First-principles data

compound, space group, system, functional, remark, result
Rh3ScZr2, "Immm, orthorhombic", -, BEEF-vdW, doubtful: it includes the strain energy of another functional's geometry, E_form -0.84 eV per atom
ordered Mg0.2Cd0.4Zn0.4O, "P1, triclinic", P1 order, r²SCAN, doubtful, reciprocal of the direction-averaged inverse hole effective mass 0.586 m_0
OPZr3, "R-3, rhombohedral", R-3 order with 62% unlike pairs, SevenNet-l3i5 (machine-learned potential), -, E_form -1.47 eV per atom
Na2SrSe2, P-3m1, +2% biaxial strain in the (11-20) plane, HSE, -, electron effective mass m* 0.24 m_0